Simulation summary

crystal; functional; remark; result
amorphous B18C65N17 (2.546 g/cm3); r2SCAN+rVV10; "a learned potential made the glass; this method failed its lab check; its conductivities tend to be low"; Allen-Feldman thermal conductivity (600 K) 2.88 W/(m K)
amorphous B27C23N19H31 (at.%, 2.721 g/cm3); r2SCAN+rVV10; "a learned potential made the glass; the glass is under strong stress; this method failed its lab check; its conductivities tend to be low"; "Allen-Feldman thermal conductivity (100 K) 0.439 W/(m K); Allen-Feldman thermal conductivity (150 K) 0.809 W/(m K); Allen-Feldman thermal conductivity (200 K) 1.16 W/(m K); Allen-Feldman thermal conductivity (250 K) 1.47 W/(m K); Allen-Feldman thermal conductivity (400 K) 2.11 W/(m K); Allen-Feldman thermal conductivity (500 K) 2.37 W/(m K)"
amorphous 62.5Al2O3·16.7HfO2·16.7ZrO2·4.2La2O3; r2SCAN+rVV10; "a learned potential made the glass; this method failed its lab check; its conductivities tend to be low"; Allen-Feldman thermal conductivity (600 K) 1.35 W/(m K)
amorphous Ge32Si29Te39; r2SCAN+rVV10; "a learned potential made the glass; this method failed its lab check; its conductivities tend to be low"; "Allen-Feldman thermal conductivity (100 K) 0.149 W/(m K); Allen-Feldman thermal conductivity (150 K) 0.160 W/(m K); Allen-Feldman thermal conductivity (200 K) 0.165 W/(m K); Allen-Feldman thermal conductivity (250 K) 0.167 W/(m K); Allen-Feldman thermal conductivity (400 K) 0.170 W/(m K); Allen-Feldman thermal conductivity (500 K) 0.171 W/(m K)"